Computed values

Compound	System	Theory	Remark	Zn 1s binding energy shift in the initial-state approximation, relative to the Zn mean in the pristine film [eV]	Zn 1s binding energy shift without final-state effects, relative to the same atom in the absence of the defect [eV]
non-crystalline In-Zn oxide of metal composition In:Zn = 1:1	Zn atom (bonded to 4 O; 3.85 Å from the defect) at an O vacancy holding two H (charge 0; as two H on metals; the missing O was bonded to 3 In and 1 Zn; nearest metals Zn at 1.9 Å, In at 2.1 Å, In at 2.2 Å, In at 2.8 Å and In at 3.0 Å)	DFT-r2SCAN	not checked against measurements; a learned potential made the glass; with the core hole its sign may differ	0.21	-0.07